First-principles data

With RPBE//rev-vdW-DF2, we obtain for the reaction Mo(CH3NCH2)* → Mo* + CH3NCH2* on Mo(110) (remark: this method puts whole depositions too far uphill) a ΔE_rxn (species adsorbed separately) of -0.21 eV.
Calculations on the reaction HN(CH3)2* → CH3NHCH2* + H* on Ni-terminated δ-Ni2Si(100) (axes b < a < c) with optB88-vdW//rev-vdW-DF2 (remark: not checked against measurements) yield a ΔE_rxn (species adsorbed separately) of 0.62 eV.
Calculations on the etch step (*N)3SiF + HF(g) → (*N)2SiF2 + *NH (HF breaking the Si-N back bond) on amorphous Si3N4 slab bearing 4.3 NH2 and 4.3 NH per square nanometer of surface (fourfold-coordinated Si, initially 1.61 Å from F and 1.74/1.74/1.75 Å from its N neighbors, 1.75 Å bond dissociates, 1.16 nm² simulation cell) with r²SCAN+rVV10 (remark: not checked against measurements; its edge-sharing tetrahedra may be unusually reactive; one patch of a glass that a learned potential made; one site of one small amorphous model; the surface is metastable, as it has a lower form) yield a relative energy of the product (separated reactants = 0) of 0.38 eV.
Calculations on the surface step Al(C2H5)3Cl* + Cu* ⟶ Al(C2H5)2Cl* + Cu(C2H5)* on θ-CuAl2(001) terminated by Al with optB88-vdW//rev-vdW-DF2 (remark: this method puts whole depositions too far uphill; the surface itself rearranges) yield a ΔE_rxn (species adsorbed separately) of -0.28 eV.
With r²SCAN+rVV10//rev-vdW-DF2, we obtain for the elementary step NH2* + * → NH* + H* on Mo3Si(110) with Si termination (remark: not checked against measurements) a ΔE_rxn (species adsorbed separately) of 0.48 eV.
Calculations on the reaction SiBrCl2* → SiCl2* + Br* on Si-terminated TaSi2(10-12) with rev-vdW-DF2 (remark: not checked against measurements) yield a ΔE_rxn (species adsorbed separately) of -0.28 eV.
Calculations on the elementary step CCC* → C2* + C* on NiSi2(111) with Si termination with rev-vdW-DF2 (remark: not checked against measurements) yield a ΔE_rxn (species adsorbed separately) of 0.93 eV.
With r²SCAN+rVV10//rev-vdW-DF2, we obtain for the dissociation step *Ru(C2H5)Cl(CO)3 → *RuCl(CO)3 + *C2H5 on the (0001) facet of Ru (remark: this method puts whole depositions too far uphill; a ligand is bound by another atom than usual) a ΔE_rxn (species adsorbed separately) of -0.84 eV.